* interstitial hydrogen near the interface between amorphous Al<sub>2</sub>O<sub>3</sub> and the underlying amorphous InGa<sub>3</sub>Zn<sub>2</sub>O<sub>8</sub>, 1.3 Å from interface 2 in a-InGa<sub>3</sub>Zn<sub>2</sub>O<sub>8</sub>, bonded to 1 O for q = +1 and to 1 Ga + 1 In for q = -1: DFT-HSE06 (remark: one site in one model; its depth differs with its charge) total spin magnetisation in charge state -1 0.00 μ_B, H–Ga bond length, the shortest bond of the H atom, in charge state -1 1.536 Å, q<sub>IAO</sub>(H), charge state -1 -0.19 e
* gaseous InH(OMe), name: hydrido(methoxo)indium: r2SCAN-D4//ωB97X-D3(BJ) (remark: not checked against measurements) vertical ionisation energy (VIE) 7.94 eV, adiabatic ionization potential 7.09 eV, vertical electron affinity 1.25 eV, electron affinity E(optimized neutral) − E(optimized anion) 1.73 eV, VDE of the anion 2.01 eV
* gas-phase reaction NiI → Ni + I: CCSD(T)//PBE0-D3(BJ) (remark: spin-orbit coupling is treated only roughly; a ground state's spin is unsure) bond dissociation energy at 298 K (as an enthalpy) 261.2 kJ/mol
* amorphous InGaO_x (In/Ga = 3/1), In atom (bonded to 5 O; to 6 O without the defect; 2.96 Å from the defect) at interstitial H (charge -1; as a hydroxyl; nearest metals In at 2.5 Å, In at 2.5 Å, In at 2.8 Å, In at 3.0 Å and In at 3.1 Å): DFT-r2SCAN (remark: not checked against measurements; a learned potential made the glass; it may ionize in a larger cell; metals trap two of the electrons, and in HSE06 such forms are almost never as stable as charge +1; includes a lasting rearrangement of the glass; without the cell's charged background, about 0.2 eV higher per unit of positive charge; with the core hole its sign may differ) initial-state indium 1s core-electron binding energy minus its mean value in the film without defects 0.30 eV, defect-induced initial-state shift in the In 1s binding energy of the same atom 0.24 eV
* clean InP(001)-(2×4) in the mixed-dimer model, neutral As atom on P's site, 2.77 nm² surface cell: r2SCAN+rVV10 average length of the bonds to the host lattice formed by arsenic in the topmost atomic plane 2.65 Å, average bond distance ⟨r⟩ to the surrounding host atoms for As in the third atomic plane 2.68 Å, mean length of the As atom's bonds to the host (in the fifth atomic layer) 2.63 Å, mean length of the As atom's bonds to the host (in the seventh atomic layer) 2.62 Å
* amorphous Si<sub>44</sub>O<sub>66</sub> (SiOₓ, x = 1.5), one H2 molecule, bottleneck of one cell, ring = 8 Si + 6 O, d(bottleneck center–nearest atom) = 2.05 Å in the unperturbed host, guest–host d<sub>min</sub> = 2.05 Å for H···O: PBE0-D3(BJ) on r2SCAN+rVV10 geometries (remark: not checked against measurements; the glass is a bond-switching model) E<sub>a</sub> for permeation (highest transition state on the easiest route through the glass vs. the free gas) 0.43 eV, activation energy for diffusion, from the most stable site to the top of the easiest path through the glass 0.58 eV
* amorphous SiO<sub>2</sub> surface with 4.1 F atoms per nm², reaction F* + RuO4 → RuO4F* (bound by one of its O in the place of that F), surface cell area 1.45 nm², p = 10 Pa: transition-state theory on r2SCAN+rVV10 (remark: this method missed its lab check on sticking probabilities; one patch of a glass that a learned potential made; the saddle may be that of another motion; the slab has a lower form; with estimated vibrations) log₁₀ of the Arrhenius prefactor for the surface reaction starting from the adsorbed state, in s⁻¹, at 250 °C 11.1, log10(k/s⁻¹) from the adsorbed state at 250 °C -3.2
* the gas-phase dissociative electron attachment e⁻ + P(CF3) → P⁻ + CF3: ωB97M-V//ωB97X-D3(BJ) (remark: not checked against measurements) reaction threshold energy from thermochemistry at 0 K 1.94 eV
* the gas-phase dissociation HfCpBr⁻ → HfCp⁻ + Br: ωB97M-V//ωB97X-D3(BJ) (remark: not checked against measurements) E<sub>diss</sub> at 0 K 5.18 eV
* pristine molybdenum (110) substrate, O atom (bonded to C, and to 3 Mo of the surface) of intact adsorbed acetic acid, coverage 0.89 × 10¹⁴ cm⁻²: RPBE ΔSCF on r2SCAN+rVV10 geometries O 1s BE (vs. E<sub>F</sub>, one-point calibration to experiment) 531.80 eV
* amorphous 1:3:2 indium-gallium-zinc oxide, Ga atom (bonded to 5 O; 3.29 Å from the defect) at an O vacancy holding two H (charge 0; as two H on metals; the missing O was bonded to 1 In, 1 Ga and 2 Zn; nearest metals Zn at 1.7 Å, Ga at 1.9 Å, Zn at 2.3 Å, In at 2.4 Å and Zn at 3.5 Å): DFT-r2SCAN (remark: not checked against measurements; a learned potential made the glass; with the core hole its sign may differ) initial-state gallium 1s core-electron binding energy minus its mean value in the film without defects 0.24 eV, defect-induced initial-state shift in the Ga 1s binding energy of the same atom 0.06 eV
* cubic C (carbon) in Fd-3m, No. 227, Mg in an interstitial position (Mg<sub>i</sub>): r2SCAN with HSE06 band edges (remark: the carriers may be the host's own; a lower state may be missing; a further charge may be stable) upper limit of the stable charge-state range 2 e, lowest stable net charge 0.00 e